Computed values

Ti₂Ag₂NiCuZn₂ (P-4m2) was studied in PET-OMat-S (machine-learned potential) (remark: without LO-TO splitting), where its top optical phonon equals 246 cm⁻¹.